Computed values

crystal & case & theory & remark & result \\
\hline
amorphous InGaZnO4 & Zn atom (neighbours O at 1.97, 2.06, 2.07, 2.15 and 2.30 Å; H at 2.00 Å; nearest metal Zn at 2.73 Å; 2.0 Å from the defect) at interstitial H (charge 0; as H on metal; nearest metals Zn at 1.7 Å, Zn at 2.0 Å, Ga at 2.7 Å, Zn at 2.9 Å and In at 3.2 Å) & HSE06 on r²SCAN geometries & a learned potential made the glass; this form is never the stable one in HSE06 & net s spin on the atom (in its PAW sphere) -0.004 electrons; net p spin on the atom (in its PAW sphere) 0.002 electrons; net d spin on the atom (in its PAW sphere) 0.020 electrons \\
(101)-oriented α-cristobalite SiO2 with 4.9 single surface silanol groups per square nanometer & etch step (*CH2)2(*O)SiF + HF(g) → (*CH2)2SiF2 + *OH (HF breaking the Si-O back bond; CH2 in place of two of the site's O neighbours), 1.63 nm² surface cell & rev-vdW-DF2//r²SCAN+rVV10 & not checked against measurements & adsorption energy before reaction (negative if bound) -0.64 eV; reaction energy (from the separated reactants to the product) -0.12 eV \\